First-principles data

tetragonal intermetallic La$_{4}$Zn$_{3}$Bi$_{8}$ (space group I-42m, no. 121) / r²SCAN+rVV10 / elastic constant C$_{11}$: 116 GPa / elastic constant C$_{12}$: 28.5 GPa / elastic constant C$_{13}$: 39.9 GPa / elastic constant C$_{33}$: 64.2 GPa / elastic constant C$_{44}$: 36.1 GPa / elastic constant C$_{66}$: 22.8 GPa
triclinic Sr$_{2}$Zn(SeO$_{3}$)$_{3}$ (space group P-1, no. 2) / r2SCAN / elastic constant C$_{11}$: 66.4 GPa / elastic constant C$_{12}$: 32.7 GPa / elastic constant C$_{13}$: 39.0 GPa / elastic constant C$_{22}$: 70.1 GPa / elastic constant C$_{23}$: 36.0 GPa / elastic constant C$_{33}$: 78.8 GPa
orthorhombic intermetallic LaAg$_{2}$ (space group Imma, no. 74) / r2SCAN / elastic constant C$_{44}$: 14.3 GPa / elastic constant C$_{55}$: 16.6 GPa / elastic constant C$_{66}$: 14.0 GPa
Y3ZnGa2 (space group P4/mmm) / r2SCAN / elastic constant C$_{11}$: 105 GPa / elastic constant C$_{12}$: 49.8 GPa / elastic constant C$_{13}$: 53.5 GPa / elastic constant C$_{33}$: 104 GPa / elastic constant C$_{44}$: 57.4 GPa / elastic constant C$_{66}$: 57.3 GPa
orthorhombic Mo$_{3}$AlB$_{4}$ (molybdenum aluminum boride) (space group Pmmm, no. 47) / r2SCAN / elastic constant C$_{44}$: 157 GPa / elastic constant C$_{55}$: 164 GPa / elastic constant C$_{66}$: 187 GPa
AuCrS2 (space group R-3m, no. 166) / r2SCAN / elastic constant C$_{11}$: 113 GPa / elastic constant C$_{12}$: 39.2 GPa / elastic constant C$_{13}$: 66.7 GPa / elastic constant C$_{33}$: 319 GPa / elastic constant C$_{44}$: 16.3 GPa / elastic constant C$_{14}$: 1.1 GPa
monoclinic MnPdO$_{4}$ (manganese palladium oxide) (space group P2$_{1}$/c, no. 14) / r²SCAN+U / elastic constant C$_{46}$: -51.5 GPa
monoclinic Rb$_{2}$MoO$_{2}$S$_{2}$ (space group C2/c, no. 15) / r²SCAN+rVV10 / elastic constant C$_{44}$: 10.9 GPa / elastic constant C$_{55}$: 4.6 GPa / elastic constant C$_{66}$: 8.1 GPa / elastic constant C$_{15}$: 4.5 GPa / elastic constant C$_{25}$: 1.0 GPa / elastic constant C$_{35}$: 2.0 GPa